Calculated properties

[PBEsol ΔSCF on r2SCAN geometries] low quartz (SiO2), carbon–carbon defect pair (C_{Si}–C_{O}), charge 0, atom: C with 1 C at 1.36 Å, 1 O at 1.40 Å and 1 Si at 1.88 Å, part of the defect (remark: such values missed their lab check): C 1s core-level shift with respect to C_Si in the 0 charge state = -6.54 eV
[r2SCAN+rVV10//rev-vdW-DF2] reaction Al(acac)(CH3)2* → Al(CH3)2* + acac* on Ru(0001), acac: acetylacetonate (remark: this method puts whole depositions too far uphill; a pose with a barely broken bond is lower): reaction energy for separately adsorbed reactants and products = 0.75 eV
[r2SCAN] a-InGaZnO4 (low density, 5.24 g/cc), O atom (neighbours Ga at 1.93 Å (which has 5 O), In at 2.15 Å (4 O), In at 2.19 Å (6 O), In at 2.21 Å (5 O); 3.16 Å from the defect) at an O vacancy (charge +1; the missing O was bonded to 1 In, 1 Ga and 1 Zn; nearest metals In at 2.3 Å, Zn at 2.6 Å, Zn at 2.8 Å, Ga at 2.9 Å and In at 3.1 Å) (remark: a learned potential made the glass; it may ionize in a larger cell; this form is never the stable one in HSE06): site-projected s spin magnetisation (PAW sphere) = 0.010 electrons, α minus β p-electron population in the atom's PAW sphere = 0.041 electrons
[one-shot HSE06 on r2SCAN+rVV10 orbitals and geometries] a free-standing (001) film of 6 cation layers cut from antipolar orthorhombic (Pbca) HfO2, indexed on a 10.0 × 5.2 × 5.0 Å cell, with 2 × (O replaced by NH) on each face per 52 Å² cell (remark: not checked against measurements; sensitive to the arrangement of H): change in ionization potential relative to the bare film (from the bulk VBM, averaged over both surfaces) = -1.05 eV